{"formula": "dolomite-type BaB₂TiO₆", "sg": "#148", "case": "+3% uniaxial strain along [0001], other dimensions held", "xc": "r2SCAN0", "theoretical E_gap [eV]": 5.38}